When I on C's site in 4H-SiC (space group P63mc) (4H polytype, hexagonal (h) C site, charge +3, no free-carrier scattering, 1e20 defects/cm³, averaged over directions) is calculated with PBEsol (partly with r²SCAN force constants) + T-matrix and Boltzmann transport (remark: the same calculation in r2SCAN missed its lab check on dopants that give free carriers; the defect's scattering is probably a little low; from a small supercell, whose images affect the defect strongly), the phonon thermal conductivity at room temperature with defect-induced force-constant changes but no mass difference is 249 W m⁻¹ K⁻¹.